First-principles data

RbAg₂FeV₂O₈ in P-3, neutral Feᵢ defect, periodic cell with 42 atoms | r²SCAN (remark: not the ground state) | net spin moment of the cell: 17 μB | largest spin moment on one atom: 3.835 μB
Pb3SnO6 in R-3, As substituting for Sn, 1 in 4 | r²SCAN | calculated widest gap near the Fermi level: 0.807 eV | calculated gap between filled and empty levels: 0.000 eV
CuGa2AsSe2 in Cmc21, (010) surface, 3.4 Å film | SOGGA | electron affinity: 3.64 eV
HfCoSi in P4/nmm, neutral V_Hf defect, 24-atom supercell, elemental reference states | r2SCAN+rVV10 | defect formation energy: 4.35 eV
(110) NbV₄Mn₅ surface in P4/mmm, 8.1 Å thin film | PBEsol (remark: doubtful) | net moment: 0.21 μB/atom
(100) YIr₃ surface in C2/m, 8.6 Å thin film | HSE06 | work function: 4.35 eV
ordered Ga₀.₆Al₀.₄P₀.₄Sb₀.₆ in Cm | r²SCAN | mean electron mass: 0.26 m_e
(100) TaZn₈ surface in I4/mmm, 16.3 Å thin film | r²SCAN | surface energy: 0.89 J/m2